Ba4Pt (P2/m) was studied in GAM, where its formation energy equals -0.29 eV per atom.
Within r²SCAN, CGe2Si3 (I-4m2) (uniaxial [110] strain of -2.4%) is found to have a lattice constant a of 3.592 Å, a lattice constant c of 15.71 Å, a density of 3.958 g/cm³, a mean distance to the nearest neighbour of 2.183 Å, a shortest distance from C to its first shell of neighbours of 2.053 Å and a longest distance from C to its first shell of neighbours of 2.053 Å.
Within PET-MAD-S 1.6 (machine-learned potential), CaLa2Se4 (Fd-3m) is found to have a volume of 34.2 Å³ per atom.
Within HISS, Sr2SbAs5 (Cm) (remark: doubtful) is found to have a hole mass (harmonic mean over directions) of 0.449 m_e.
Mg2Cd2ZnTe5 (R3m) was studied in LDA, where its hole mass (harmonic mean over directions) equals 0.219 m_e.
Ti2SbS (R3m) was studied in GGA-PBEsol, where its elastic Debye temperature equals 440.0 K.
Within r²SCAN, Mg6Te8Zr (Fm-3m) is found to have a hole mass (harmonic mean over directions) of 0.355 m_e.
F6LiTc (Fm-3m) was studied in AM05, where its formation energy equals -2.29 eV per atom.
Within r2SCAN+rVV10, Ge2In2STe4 (P-3m1) is found to have a volume of 27.7 Å³ per atom.
Cd6S5Se (R3m) was studied in PET-OMAD-S (machine-learned potential), where its lowest optical phonon at the zone centre (negative if imaginary) equals 22.57 cm⁻¹, its mean lattice thermal conductivity at 300 K equals 6.906 W/(m K), its lattice thermal conductivity across the c axis at 300 K equals 6.977 W/(m K), its lattice thermal conductivity along the c axis at 300 K equals 6.764 W/(m K) and its mean lattice thermal conductivity at 300 K with a single isotope of each element equals 7.135 W/(m K).
Within HSE06+D3(BJ), Pt2Se4Te2Ti (P-3m1) (uniaxial [11-20] strain of -1%) is found to have a theoretical band gap of 0.00 eV.
Within GGA-PBEsol, ordered Ga0.25Al0.75As0.75Sb0.25 (P3m1) (biaxially strained by -1.2% in the (0001) plane) (remark: without LO-TO splitting) is found to have a highest zone-center phonon of 377 cm⁻¹.